transition-state theory on r2SCAN+rVV10 gives the etch step (*O)SiF3 + CH2F2(g) → *OCH2F + SiF4(g) (CH2F2 breaking the last Si-O back bond; once the site has reacted with 2 HF) on a-SiO2 with 4.1 surface OH sites per nm² (initial d(Si-F) = 1.56, 1.57, 1.57 Å and d(Si-O) = 1.60 Å at the reacting Si, 1.60 Å bond broken, cell area 1.45 nm²) (remark: this method missed its lab check on barriers; one patch of a glass that a learned potential made; one site of one small amorphous model; the surface is metastable, as it has a lower form) a log10 of the rate of passage through the TS in s⁻¹ per free site from the gas-phase reactant at 1 Torr and 25 °C of -27.1, a log10 of the rate of passage through the TS in s⁻¹ per free site from the gas-phase reactant at 1 Torr and 250 °C of -15.0, a log10 of the rate of passage through the TS in s⁻¹ per free site from the gas-phase reactant at 1 Torr and 600 °C of -8.3, a log₁₀[k(25 °C)/s⁻¹] for reaction from the adsorbed complex of -22.1, a log₁₀[k(250 °C)/s⁻¹] for reaction from the adsorbed complex of -7.8 and a log₁₀[k(600 °C)/s⁻¹] for reaction from the adsorbed complex of -0.1.

transition-state theory on ωB97M-V//r2SCAN+rVV10 gives the etch step (*Si)2(*SiH)SiH + H2(g) → (*Si)2SiH2 + *SiH2 (H2 breaking the Si-Si dimer bond) on (2×1) Si(100) with H on every dimer atom, one each (1.18 nm² surface cell) (remark: r2SCAN+rVV10 missed its lab check on barriers) a lg(r/s⁻¹) per free surface site at 25 °C, starting from the gas at a pressure of 1 Torr of -40.2, a lg(r/s⁻¹) per free surface site at 250 °C, starting from the gas at a pressure of 1 Torr of -20.9 and a lg(r/s⁻¹) per free surface site at 600 °C, starting from the gas at a pressure of 1 Torr of -10.6.

transition-state theory on ωB97M-V//r2SCAN+rVV10 predicts that the reaction SiH3Cl(g) → SiH2Cl* + H* (dissociative adsorption) at the two atoms of one dimer (bare Ge and bare Ge) on H-terminated Si(001)-(2×1) except at the reaction site (2.36 nm² surface cell) (remark: r2SCAN+rVV10 missed its lab check on barriers) has a log rate (base 10, s⁻¹ per free site) with the gas at 1 Torr as the initial state, at 400 °C of 0.8, a log rate (base 10, s⁻¹ per free site) with the gas at 1 Torr as the initial state, at 600 °C of 1.1, a log rate (base 10, s⁻¹ per free site) with the gas at 1 Torr as the initial state, at 800 °C of 1.4, a log rate (base 10, s⁻¹ per free site) with the gas at 1 Torr as the initial state, at 1000 °C of 1.5, a lg(k/s⁻¹), adsorbed state → TS, at 400 °C of 8.5 and a lg(k/s⁻¹), adsorbed state → TS, at 600 °C of 9.4.